near-interfacial V_O in an amorphous La₂O₃/SiO₂ bilayer, both layers amorphous, at a depth of 1.5 Å in amorphous La₂O₃ from interface 2, 4-fold coordinated by La / TASK (remark: one site in one model; a nearby site is lower; a lower state of another sort isn't counted; not converged with the cell's size; the same calculation in HSE06 missed its lab check) / transition level above valence band of amorphous La2O3 (+1/0): 3.34 eV